Computed values

BiLuO₄ (space group C2/c, monoclinic) by GGA-PBEsol (remark: doubtful) -> static permittivity 25
PbSnSb₂O₄ICl (space group Cm, monoclinic), 2/2 superlattice by GGA-PBEsol -> static permittivity 40
Nb₂InScO₈ (space group P2, monoclinic), 1/1 superlattice by GGA-PBEsol -> static permittivity 116
Cs2CaMgSb2 (space group P-4m2) by GGA-PBEsol (remark: doubtful) -> static permittivity 12
Ba2Sr2AgAuO4F2 (space group Cm), 2 + 2 superlattice by GGA-PBEsol -> static permittivity 15
CuAu-ordered GaAlN₂ (space group P4̄m2, tetragonal), 1/1 superlattice by DFT-LDA -> static permittivity 9